{"formula": "SnGeSi", "sg": "I-4m2", "case": "neutral vacant germanium site, 30-atom supercell, elemental reference states", "xc": "HSE06", "remark": "doubtful: it includes the strain energy of another functional's geometry", "E_f [eV]": 2.73}